Calculated properties

[DFT (LDA)] magnesium metaphosphate (space group P-31m): average electron effective mass = 0.44 m_0